{"compound": "Mo6NiRh", "space_group": "Pm-3", "system": "+2% biaxial strain parallel to (110)", "method": "LDA", "density of states within about 0.2 eV of the Fermi level [states/eV per atom]": 1.281}